Simulation summary

HSE06-D3(BJ)//r²SCAN+rVV10 predicts that the reaction O-Zr(C5H5)(NMe2)2* + NH2 → O-Zr(C5H5)(NMe2)(NMeCH2)* + NH3 (hydrogen abstraction by a radical; following O-H* + ZrCp(NMe2)3 → O-Zr(C5H5)(NMe2)2* + HNMe2; the grafted Zr is bonded to one O of the surface) on α-cristobalite SiO$_{2}$(101) at a hydroxyl coverage of 4.9 nm⁻² (one OH per silanol Si) (1.63 nm² supercell) has a calculated E$_{gap}$ (thin slab, incl. surface states, before reaction) of 4.97 eV, a highest occupied orbital energy E$_{HOMO}$ of the unreacted slab (vacuum level at zero) of -5.95 eV, a slab LUMO energy relative to vacuum before the reaction step of -0.98 eV, a calculated band gap E$_{g}$ of the thin slab with surface states at the transition-state geometry of 2.66 eV, a calculated thin-slab band gap including surface states after the reaction and removal of any gaseous product of 2.14 eV and a position of the slab's highest filled level on the vacuum scale following the reaction and release of any volatile product of -4.07 eV. HSE06-D3(BJ)//r²SCAN+rVV10 gives the etch step (*Si)2(*SiCl)SiCl + CF2(g) → (*Si)(*SiCl)SiCl-CF2-*Si (CF2 inserting into the Si-Si back bond) on Si(100)-(2×1), with one Cl on each dimer atom (1.18 nm² cell) (remark: its k-points omit Γ, so the gap may be too wide) a calculated electronic gap of the starting thin slab model, counting surface states of 1.95 eV, a slab valence band maximum (VBM) including surface states, relative to vacuum, before reaction of -6.55 eV, a lowest unoccupied level of the slab relative to the vacuum level before reaction of -4.60 eV, a calculated energy gap E$_{g}$ of the thin slab with its surface states at the transition state of 1.82 eV and a calculated thin-slab energy gap with the products still on the surface, taking surface states into account of 2.08 eV. HSE06-D3(BJ)//r²SCAN+rVV10 predicts that the etch step (*N)3SiF + HF(g) → (*N)2SiF2 + *NH (HF breaking the Si-N back bond) on amorphous Si$_{3}$N$_{4}$ with F and NH surface densities of 4.3 and 4.3 nm⁻², respectively (Si center, neighbors before reaction F (1.58 Å), N (1.73 Å), N (1.77 Å) and N (1.80 Å), scission of the 1.80 Å bond, 1.16 nm² cell) (remark: its edge-sharing tetrahedra may be unusually reactive; one patch of a glass that a learned potential made; one site of one small amorphous model; the surface is metastable, as it has a lower form) has a calculated thin-slab energy gap with the products still on the surface, taking surface states into account of 5.05 eV. HSE06-D3(BJ)//r²SCAN+rVV10 predicts that the etch step ClF3(g) → ClF2 (on 1 Ge) + F (on 1 Ge) (ClF3 breaking its Cl-F bond) on adsorbate-free Ge(100)-p(2×2) with tilted Ge–Ge dimers (1.28 nm² surface cell) (remark: its k-points omit Γ, so the gap may be too wide) has a calculated electronic gap of the starting thin slab model, counting surface states of 0.75 eV, a slab valence band maximum (VBM) including surface states, relative to vacuum, before reaction of -5.09 eV, a lowest unoccupied level of the slab relative to the vacuum level before reaction of -4.34 eV and a calculated thin-slab energy gap with the products still on the surface, taking surface states into account of 0.84 eV.